First-principles data

At the BLYP level, Cu6Ga2BiSb [No. 187] shows a computed band gap of 0.00 eV. According to r2SCAN, C40 titanium disilicide [No. 180] (external pressure of 4.5 GPa) has a computed band gap of 0.00 eV. Measurements on TiSi2 (ε) at ambient pressure find a band gap of 0 eV (metallic, no gap). At the vdW-DF-cx level, Au3Cu4Si [No. 123] (external pressure of 9 GPa) shows a computed band gap of 0.00 eV. At the PBEsol level, RuTi2O6 [P312] (-1.5% biaxial strain in the (0001) plane) shows a computed band gap of 0.00 eV. According to HSE06, Au2AsSe [R-3m] has a computed band gap of 0.00 eV. At the HSE06 level, IrPt2AgO6 [No. 146] shows a computed band gap of 0.66 eV. At the PBEsol level, WNi5Al4 [No. 123] (+1.5% (001) biaxial strain) shows a computed band gap of 0.00 eV. At the HSE06@PBE level, H3GaNF3 [No. 39] (+1.5% (010) biaxial strain) shows a computed band gap of 7.49 eV. At the PBEsol+DMFT level, NbSeSH [R3m] (-4.5% uniaxial strain along [11-20]) shows a computed band gap of 1.50 eV. According to r2SCAN, LaMoN3 [No. 40] has a computed band gap of 1.16 eV. At the vdW-DF-C09 level, InBSbAs [No. 25] shows a computed band gap of 0.00 eV. According to HSE06, La2Nb2O7 [No. 12] (remark: doubtful: a missing or small moment may come from starting with too little spin, or none) has a computed band gap of 0.42 eV.